Crystal; Space group; System; Functional; Remark; Result
hydroxylated monoclinic HfO2(-111), with 2.3 terminal OH and 2.3 bridging OH per nm²; -; "surface Hf atom (bonded to 6 O, and to O of the adsorbate; 1.7 Å below the adsorbate-free surface's top heavy atom) beside adsorbed atomic O, coverage 0.76 per nm²"; PBEsol ΔSCF on r²SCAN+rVV10 geometries; "its lab check passed, but had no case like this; its calibration, in a metal, may not carry over; less sure for a transition metal in a compound"; core-level Hf 4f7/2 binding energy (from the vacuum level of the adsorbate-free surface, calibrated to one measured line) 21.02 eV
bare (110) face of tungsten; -; "reaction Hf(OiPr)4 → Hf(OiPr)3* + OiPr* (Hf(OiPr)4 = tetraisopropoxohafnium) at a full inhibitor layer of butanethiol (bound by BuSH → C4H9* + S* + ½ H2; 2.7 per nm²), surface cell area 1.48 nm²"; optB88-vdW//r²SCAN+rVV10; "not checked against measurements; the inhibitors move aside, over an unknown barrier"; reaction energy (from the separated reactants to the adsorbed products) -1.43 eV
LaRhAs; I4_1md; r2SCAN lattice parameters and atomic positions; HSE06 + Boltzmann transport with a constant relaxation time; "the same calculation in r2SCAN missed its lab check on Hall coefficients for a constant mean free path; a component's sign depends on the scattering that is assumed"; "ordinary weak-field Hall coefficient at 295 K (negative if electron-like) (field along a) 3.58 ×10⁻¹⁰ m³/C; ordinary weak-field Hall coefficient at 295 K (negative if electron-like) (field along c) -0.684 ×10⁻¹⁰ m³/C; ordinary weak-field Hall coefficient at 295 K (negative if electron-like) (averaged over directions) 2.16 ×10⁻¹⁰ m³/C"
gas-phase reaction LaCp3(C2H4) → LaCp3 + C2H4; -; -; a collision-limit estimate on PBE0-D3(BJ); "not checked against measurements; at the collision or kT/h limit"; log10 of an upper bound on the high-pressure rate constant in s⁻¹ (200 °C) 13.0
bare (110) face of NiAl; -; "C atom (in C3NiO3; bonded to O and Ni) of reacted Ni(CO)4 (split into C3NiO3 (on Al and Ni) and CO (on Ni)), adsorbate coverage of 1.08 per nm²"; r²SCAN on r²SCAN+rVV10 geometries; other products may be lower; "Bader charge of C (ground state) 1.04 e; Bader charge of C (with the core hole, counting its charge) 0.38 e; adsorbate's gain of Bader electrons with the core hole (which overstates the charge transfer) 1.04"
amorphous Al2O3 surface bearing 7.2 OH groups per nm²; -; reaction SiMe3(OMe) → SiMe3* + OMe* (SiMe3(OMe) = methoxytrimethylsilane), surface cell area 1.11 nm²; rev-vdW-DF2//r²SCAN+rVV10; "r2SCAN+rVV10 missed its lab check on barriers; one patch of a glass that a learned potential made; the slab has a lower form"; "activation barrier (from the adsorbed state) 1.14 eV; transition-state energy (relative to the separated reactants) 0.09 eV"
HCOOH(ads) → HCO(ads) + OH(ads) on F-covered Mo(110), initial F coverage 10.7 atoms nm⁻²; -; supercell area of 1.12 nm²; rev-vdW-DF2; "the layer has a lower arrangement that the search missed; the barrier may be too high, as the path starts above the reactants' lowest state; the layer rearranges into a higher form than its reference, and a lower one may exist"; "C-O distance in the transition state (breaking bond) 1.82 Å; magnitude of the transition state's imaginary frequency (rigid slab) 315 cm-1; net Bader charge on the adsorbate in the transition state -0.83 e; zero-point correction to the forward barrier -0.05 eV"
rhodium adatom on titanium (0001); -; -; transition-state theory on r²SCAN+rVV10 with PBEsol's prefactor; this method missed its lab check on barriers; "rate per path of hopping in the easiest direction (25 °C) 5.4e+08 s⁻¹; rate per path of hopping in the easiest direction (100 °C) 3e+09 s⁻¹; rate per path of hopping in the easiest direction (250 °C) 2e+10 s⁻¹; rate per path of hopping in the easiest direction (400 °C) 6e+10 s⁻¹"
F-for-O substitution in the TiN(001)/a-ZrO2/TiN(001) stack (excess O: 5.2 nm⁻²); -; 1.9 Å from the outermost atomic plane of the electrode at interface 1, coordinated by 1 Ti and 2 Zr, 8.6×10¹³ cm⁻²; PBEsol; "one site in one model; only its sign was checked against measurements"; shift of the electron barrier (positive if the effective work function rises) -0.12 eV
amorphous SiO2 surface bearing 4.1 OH groups per nm²; -; reaction O-H* + Ru(EtCp)(dmpd) → O-Ru(dmpd)* + EtCpH (Ru(EtCp)(dmpd) = (2,4-dimethylpentadienyl)(ethylcyclopentadienyl)ruthenium), surface cell area 1.45 nm², p = 10 Pa; transition-state theory on r²SCAN+rVV10; "this method missed its lab check on sticking probabilities; an approximate top, which may be no true saddle; one patch of a glass that a learned potential made; the saddle may be that of another motion; the slab has a lower form; with estimated vibrations"; "log10 of the net rate per site in s⁻¹, ignoring competing reactions (150 °C) -9.4; log10 of the net rate per site in s⁻¹, ignoring competing reactions (250 °C) -6.8; log10 of the net rate per site in s⁻¹, ignoring competing reactions (350 °C) -5.1; log10 of the net rate per site in s⁻¹, ignoring competing reactions (450 °C) -4.0"
wurtzite GaN; P63mc; As on N's site next to a vacancy of Ga, net spin 0 μB at charge -1 and 1 μB at charge -2; HSE06 + one-dimensional multiphonon theory; "the same atoms are lower as another defect; one charge is never the lowest (negative U); such values missed their lab check badly, and real capture can be far faster"; "direct multiphonon capture cross-section at 300 K (electron capture at charge -1) 7.6e-18 cm²; direct multiphonon capture cross-section at 150 K (electron capture at charge -1) 3.4e-18 cm²; direct multiphonon capture cross-section at 450 K (electron capture at charge -1) 9.9e-18 cm²; direct multiphonon capture coefficient at 300 K (electron capture at charge -1) 2e-10 cm³/s; activation energy of the capture cross-section near 300 K (electron capture at charge -1) 0.02 eV"
bare (100) face of MgO; -; Si atom (bonded to 3 H and N, and to O of the surface) of intact adsorbed SiH3(NiPr2), adsorbate coverage of 0.71 per nm²; HSE06 ΔSCF on r²SCAN+rVV10 geometries; its lab check passed, but had no case like this; core-level Si 2p3/2 binding energy (from the vacuum level of the adsorbate-free surface, calibrated to one measured line) 105.13 eV
a-InGaZnO (In:Ga:Zn = 4:1:1); -; "Ga atom (neighbours O at 1.87, 1.88, 1.90 and 1.98 Å; nearest metal Zn at 3.05 Å), quenched structure 1, no defects"; r²SCAN; "not checked against measurements; a learned potential made the glass"; initial-state Ga 1s binding-energy shift (relative to its element's mean in the defect-free film) 0.36 eV
gaseous GeMe3(OSiMe3); -; name: trimethyl(trimethylsiloxy)germane; ωB97M-V//ωB97X-D3(BJ); -; "C 2p share of the orbital emptied by vertical ionization 45 %; O 2p share of the orbital emptied by vertical ionization 41 %; C 2s share of the orbital emptied by vertical ionization 4 %; root-mean-square radius of the orbital emptied by vertical ionization 2.2 Å"
an extra Ca atom in organosilicate glass (SiCOH) with one methyl group to three Si; -; charge +2, mean over cells; r²SCAN; the glass is a bond-switching model; "Bader charge of Ca (at the start of migration) 1.69 e; net spin moment (at the start of migration) 0 μB; distance from Ca to its nearest atom (at the start of migration) 2.39 Å; strain energy of the glass (at the start of migration) 1.68 eV"
amorphous In-Ga-Zn oxide (In:Ga:Zn = 2:1:1); -; "O atom (bonded to 1 In, 1 Ga and 1 Zn; to 1 In, 2 Ga and 1 Zn without the defect; 2.71 Å from the defect) at an O vacancy holding one H (charge +1; as H on metal; the missing O was bonded to 1 In, 1 Ga and 1 Zn; nearest metals Zn at 1.7 Å, In at 2.1 Å, Ga at 2.5 Å, Ga at 3.0 Å and Zn at 3.6 Å)"; r²SCAN; "not checked against measurements; a learned potential made the glass; includes a lasting rearrangement of the glass; without the cell's charged background, about 0.2 eV higher per unit of positive charge; with the core hole its sign may differ"; "initial-state O 1s binding-energy shift (relative to its element's mean in the defect-free film) -0.09 eV; initial-state O 1s binding-energy shift (relative to the same atom without the defect) -0.28 eV"
O⁻ production by DEA to gas-phase MnO3 with MnO2 as the neutral fragment; -; -; ωB97M-V//ωB97X-D3(BJ); "not checked against measurements; unsure, as CCSD(T) disagrees; the double hybrid and the other functionals disagree"; thermochemical threshold energy at 0 K 2.01 eV
Ru growth on Ru(0001) by thermal ALD, half-cycle A: Ru(dmbd)(CO)3, half-cycle B: H2; -; doses: 10 Pa for 2 s then 100 Pa for 10 s, with 5 s purges, dmbd: 2,3-dimethylbutadiene; a mean-field microkinetic model on r²SCAN+rVV10//rev-vdW-DF2 (worse than guessing on published processes); "this model missed its lab check; the model has no sink for the precursor's carbon, so any that stays limits growth; no growth of Ru, with solid C favoured; that may be false, as this functional puts deposition too far uphill; not yet steady"; net Ru growth per cycle (100 °C) 0.0065 atoms/nm²
zincblende AlAs; -; interstitial Ni atom, using elemental reference phases for the atomic chemical potentials; r²SCAN with HSE06 band edges; "a lower state may be missing; not checked against measurements"; "formation energy with Fermi level in mid gap 1.32 eV; most stable charge with Fermi level in mid gap 0.00 e"
RhCl(CO)2* + AlCl3* → AlCl4* + Rh(CO)2* step on the (110) surface of RhAl with mixed Al/Rh termination; -; -; r²SCAN+rVV10//rev-vdW-DF2; "the same calculation in rev-vdW-DF2 missed its lab check; a lower path, on which other bonds change too, may exist; only an estimate, as no saddle converged"; activation barrier from the separately adsorbed reactants 0.30 eV
amorphous InGaZnO4 (cooled at 3 K/ps); -; O atom (bonded to 1 In and 2 Ga at 1.87 to 2.23 Å), defect-free, quenched sample 7; HSE06 on r²SCAN geometries; "such values missed their lab check; a learned potential made the glass"; quadrupole coupling C_Q of ¹⁷O 6.46 MHz
bromellite (BeO); -; P dopant on an O site, charge state -1, free-carrier scattering neglected, defect concentration 1 × 10²⁰ cm⁻³, directionally averaged; r²SCAN + T-matrix and Boltzmann transport; "this method missed its lab check on dopants that give free carriers; the change in the bonds probably reaches beyond the atoms calculated"; lattice thermal conductivity at 300 K (with only the defect's mass change) 257 W/(m K)
Σ57 (871)[-111] symmetric tilt grain boundary in fcc Rh; -; -; r²SCAN; "not checked against measurements; a lower structure may exist; may depend on the cell's size"; work of separation to the crystal's plain, relaxed faces 4.05 J/m²
antipolar o-ZrO2 (Pbca) with 6.25% Al cation substitution compensated by 1.56% vacancies on the O sublattice; -; epitaxially strained to the (001) plane of the polar phase at 0% biaxial strain, in its own lowest-energy orientation, single Zr30Al2O63 SQS; r²SCAN; not checked against measurements; energy relative to the polar Pca21 film 14.7 meV per formula unit
a-SiN:H with 20 at.% H (Si44N62H26 model); -; reaction Si-H + HF → Si-F + H2 of one molecule with one Si-H bond, lowest-lying among such bonds considered; rev-vdW-DF2 on r²SCAN+rVV10 geometries; "the same calculation in r2SCAN+rVV10 missed its lab check on reaction energies; the glass is a bond-switching model"; reaction energy (from the free gas and the empty glass, with the by-product removed to the gas, negative if favourable) -1.56 eV
the gas-phase dissociation RuO2I2 → RuOI2 + O; -; -; ωB97M-V//ωB97X-D3(BJ); "not checked against measurements; unsure, as CCSD(T) disagrees; a ground state's spin is unsure"; bond dissociation energy at 0 K 3.81 eV
vacancy-compensated Mn-doped ZrO2 (monoclinic, P21/c) with 9.38% Mn on cation sites and 4.69% vacancies on O sites; -; relaxed lattice parameters and positions (zero stress), one Zr29Mn3O61 SQS, no configurational averaging; r²SCAN+rVV10; not checked against measurements; "shortest edge of the pseudocubic cell 5.157 Å; middle edge of the pseudocubic cell 5.187 Å; longest edge of the pseudocubic cell 5.312 Å"
Si(001)-(2×1) surface terminated with hydrogen except at the reaction site; -; band of the O-H stretch of OH bonded to Ge (one mode per cell) at the reacting site after the step H2O(g) → OH* + H* (at the two atoms of one dimer (bare Ge and bare Ge)), 2.4 nm² surface cell; PBEsol; the product may have lower forms; mean length of the stretching bonds 0.974 Å
hydroxylated monoclinic ZrO2 (-111) facet with 4.5 μ-OH groups per nm²; -; "surface Zr atom (bonded to 6 O, and to O of the adsorbate; 1.7 Å below the adsorbate-free surface's top heavy atom) beside intact adsorbed EtOH, adsorbate coverage of 0.75 per nm²"; r²SCAN ΔSCF on r²SCAN+rVV10 geometries; "its lab check passed, but had no case like this; its calibration, in a metal, may not carry over; a bond of the surface opens; less sure for a transition metal in a compound"; core-level Zr 3d5/2 binding energy (from the vacuum level of the adsorbate-free surface, calibrated to one measured line) 186.15 eV
reaction H2O2 + GeH(OH)2(GeH3) → H2O + Ge(OH)3(GeH3) in aqueous solution; -; 1 molar in pure water, molecules treated as undissociated, explicit solvent omitted; PBE0-D3(BJ)/SMD//B3LYP-D4; checked against only a few measurements; Gibbs energy of reaction at 25 °C -378.7 kJ/mol
surface step MoCl* + H* → Mo* + HCl* over Si-terminated Mo3Si(110); -; -; rev-vdW-DF2; -; "Mo-Cl distance in the transition state (breaking bond) 3.96 Å; Cl-H distance in the transition state (forming bond) 1.31 Å; magnitude of the transition state's imaginary frequency (rigid slab) 29 cm-1; net Bader charge on the adsorbate in the transition state 0.14 e; zero-point correction to the forward barrier -0.03 eV"
NiO (100) surface, no adsorbates; -; ligand transfer O* + Hhfac → O-H* + hfac*, which hands hfac to a top Ni atom (originally bonded to 5 O), 1.38 nm² supercell; r²SCAN+rVV10; -; "length of the new O-Ni bond in the product 2.21 Å; length of the new H-O bond in the product 0.98 Å"